DFT results

1. cubic diamond (carbon), substitutional Sc, net spin moment: 1 μB for charge 0, 0 μB for charge -1: r²SCAN (remark: such values missed their lab check) Franck–Condon relaxation energy in charge state 0 after a vertical transition from charge state -1 0.45 eV, HR factor, q = 0, starting at the q = -1 geometry 13, effective mode energy in charge state 0, one-dimensional 0/-1 configuration coordinate 34 meV, Franck–Condon relaxation energy in charge state -1 after a vertical transition from charge state 0 0.38 eV, HR factor, q = -1, starting at the q = 0 geometry 16, effective mode energy in charge state -1, one-dimensional 0/-1 configuration coordinate 23 meV
2. wurtzite AlN in P63mc, Sb on N's site, net spin 1 μB at charge +5 and 0 μB at charge +4, in a metastable form at charge +4: HISS (remark: one charge is never the lowest (negative U); the spin is unsure; an unsure charge correction; such values missed their lab check) Franck–Condon relaxation energy in charge state +5 after a vertical transition from charge state +4 1.32 eV, Franck–Condon relaxation energy in charge state +4 after a vertical transition from charge state +5 1.35 eV